Calculations on the aqueous Si(OSiH3)(OH)F-OSiH3 + HF reaction (Si–O cleavage, SiO2 cluster model) (with 3 extra explicit water molecules and 1 M etchant, via an associative route) with ωB97M-V/C-PCM//B3LYP-D4 (remark: this method missed its lab check; the change with temperature is unreliable) yield a log10 of the Eyring rate constant per bond (s⁻¹) at 80 °C and 1 M etchant of 3.6.
With ωB97M-V/C-PCM//B3LYP-D4, we obtain for the aqueous cleavage of the Si-O bond of Si(OSiH3)2(CH3)-OSiH3 (a cluster model of a low-k organosilicate) by acetic acid (explicit solvation by 3 extra waters, 1 molar etchant, direct channel, not via an adduct) (remark: this method missed its lab check; the change with temperature is unreliable) a log10 of the Eyring rate constant per bond (s⁻¹) at 80 °C and 1 M etchant of -4.8.
Calculations on the aqueous reaction of water with the SiBN model cluster Si(NH2)3-NHBH2 that breaks the Si–N bond (associative mechanism, in pure water, 3 extra water molecules treated explicitly) with ωB97M-V/C-PCM//B3LYP-D4 (remark: this method missed its lab check; the change with temperature is unreliable; probably overstates the barrier, as another protonated group would leave first; ωB97M-V's Si-N barriers are far below those from measured etch rates) yield a log₁₀(k_TST/s⁻¹) per bond (pure H₂O, 80 °C) of -1.9 and a log₁₀(k_TST/s⁻¹) per bond (pure H₂O, 160 °C) of -0.6.
Calculations on the aqueous cleavage of the Si-N bond of Si(NH2)3-N(SiH3)2 (a cluster model of silicon nitride) by HF with H3O⁺ (3 further explicit waters, etchant at 1 mol/L, its parts already together, associative path) with ωB97M-V/C-PCM//B3LYP-D4 (remark: this method missed its lab check; the change with temperature is unreliable; probably overstates the barrier, as another protonated group would leave first; ωB97M-V's Si-N barriers are far below those from measured etch rates) yield a log10 of the per-bond transition state theory rate in s⁻¹ at 80 °C with 1 M preformed etchant complex of -1.0.
With DLPNO-CCSD(T)/CBS//B3LYP-D4 plus ωB97M-V/SMD solvation, we obtain for the breaking of the silicon-silicon bond in SiH(SiH3)(OH)-SiH3 (a molecular model of silicon) by H3PO4 under aqueous conditions (explicit solvation by 3 extra waters, 1 molar etchant, direct channel, not via an adduct) (remark: this method missed its lab check; the change with temperature is unreliable) a log10 of the Eyring rate constant per bond (s⁻¹) at 80 °C and 1 M etchant of -7.1 and a log10 of the Eyring rate constant per bond (s⁻¹) at 160 °C and 1 M etchant of -5.4.
Calculations on the aqueous InCl2(H2O)-NH2 + HBr reaction (In–N cleavage, InN cluster model) (pathway with the new ligand coordinating to the metal first, 3 additional explicit waters, preformed etchant complex at 1 mol/L) with PBE0-D3(BJ)/SMD//B3LYP-D4 (remark: this method missed its lab check; the change with temperature is unreliable; the metal has fewer neighbors than in many solids, so may react far more easily than its film; the metal may hold too few waters; ωB97M-V's barriers on metals are below measured ones) yield a log10 of the per-bond transition state theory rate in s⁻¹ at 80 °C with 1 M preformed etchant complex of 5.4.
Calculations on the aqueous cleavage of the Si-O bond of Si(OH)3-OH by HF with acetic acid (3 further explicit waters, etchant at 1 mol/L, its parts already together, associative path) with PBE0-D3(BJ)/SMD//B3LYP-D4 (remark: this method missed its lab check; the change with temperature is unreliable) yield a log10 of the per-bond transition state theory rate in s⁻¹ at 80 °C with 1 M preformed etchant complex of 4.2.
With PBE0-D3(BJ)/SMD//B3LYP-D4, we obtain for the cleavage of the Zn–O bond in the Zn(OH)(H2O)2–OZn(OH)(H2O)2 cluster (a model of In, Ga, Zn or Sn oxide, e.g. IGZO or ITO) by aqueous H2PO4⁻ (plus 3 explicit H2O, etchant conc. 1 M, route beginning with attachment of the incoming group to the metal) (remark: this method missed its lab check; the change with temperature is unreliable; the metal has fewer neighbors than in many solids, so may react far more easily than its film; the metal may hold too few waters; ωB97M-V's barriers on metals are below measured ones; forms with a further bridge, which can be much lower, were left out) a log10 of the Eyring rate constant per bond (s⁻¹) at 80 °C and 1 M etchant of 8.9 and a log10 of the Eyring rate constant per bond (s⁻¹) at 160 °C and 1 M etchant of 9.8.